{"formula": "Sn1 Ti3", "sg": "Cmcm, No. 63", "case": "(001) facet, 7.0 Å film", "xc": "DFT-PBEsol", "workfunction [eV]": 4.3}
{"formula": "Fe1 Mn1 Se2", "sg": "P-4m2, No. 115", "case": "two-dimensional (2D) nanosheet, 4 layers", "xc": "DFT-PBE", "remark": "doubtful", "workfunction [eV]": 4.5}
{"formula": "vanadium dioxide (VO2)", "case": "(100)-cut slab, about 9 Å thick, with Se for the outermost O", "xc": "DFT-PBEsol", "workfunction [eV]": 5.2}
{"formula": "Al3 Ru2", "case": "(001)-cut slab, about 7 Å thick, with Co for the outermost Al", "xc": "DFT-PBE", "workfunction [eV]": 4.3}
{"formula": "Bi2 Ca1", "sg": "Cmcm, No. 63", "case": "(001) facet, 4.5 Å film", "xc": "AM05", "workfunction [eV]": 3.5}
{"formula": "Al1 Na1 Si1", "sg": "P4/nmm, No. 129", "case": "(100) facet, 10.2 Å film", "xc": "RPBE+D3", "workfunction [eV]": 3.5}
{"formula": "Mn1 Ni1 O2", "sg": "P4/mmm, No. 123", "case": "(110) facet, 8.7 Å film", "xc": "DFT (LDA)", "remark": "not the ground state", "workfunction [eV]": 4.0}
{"formula": "ZrSSe", "case": "neutral S vacancy in a sheet, 36-atom cell", "xc": "DFT-r2SCAN", "workfunction [eV]": 5.0}